Calculated properties

Task: estimate the PBEsol ΔSCF on r²SCAN+rVV10 geometries result for a Br atom (bonded to B, and to Cu of the surface; one of 3 alike) of intact adsorbed BBr3 on clean Cu(111) surface (coverage 1.14 × 10¹⁴ cm⁻²) (remark: its lab check passed, but had no case like this; at best metastable, as a reacted form is lower).
Answer: E_B(Br 3d5/2) (E_F = 0, calibrated to one experimental line) 69.37 eV